With r²SCAN + T-matrix and Boltzmann transport, we obtain for Ni_Si in 4H-SiC (4H polytype, hexagonal (h) Si site, charge -1, 3 unpaired electrons, no free-carrier scattering, 1e20 defects/cm³, 300 K, relaxation-time approximation) (remark: this method missed its lab check on dopants that give free carriers; the defect's scattering is probably a little low; leaves out scattering by the defect's spin or reorientation) a ν at 50% cumulative κL of 2.7 THz and a phonon mean free path at 50% cumulative thermal conductivity of 1300 nm.

Calculations on Mg_i in sapphire (Al2O3) (charge +2, no free-carrier scattering, 1e20 defects/cm³, 300 K, relaxation-time approximation) with r²SCAN + T-matrix and Boltzmann transport (remark: this method missed its lab check on dopants that give free carriers; the defect's scattering is probably a little low) yield a ν at 50% cumulative κL of 4.2 THz and a phonon mean free path at 50% cumulative thermal conductivity of 68 nm.

Calculations on F_N in c-BN (charge +2, no free-carrier scattering, 1e20 defects/cm³, 300 K, relaxation-time approximation) with PBEsol (partly with r²SCAN force constants) + T-matrix and Boltzmann transport (remark: the same calculation in r2SCAN missed its lab check on dopants that give free carriers; the defect's scattering is probably a little low) yield a ν at 50% cumulative κL of 9.3 THz and a phonon mean free path at 50% cumulative thermal conductivity of 190 nm.

Calculations on zinc-blende GeSi (ordered model, 300 K, relaxation-time approximation) with HSE06 (partly with r²SCAN force constants) + Boltzmann transport (3- and 4-phonon and isotope scattering) (remark: the real, disordered material conducts heat much less well) yield a ν at 10% cumulative κL of 0.74 THz, a ν at 50% cumulative κL of 2.2 THz and a ν at 90% cumulative κL of 4.1 THz.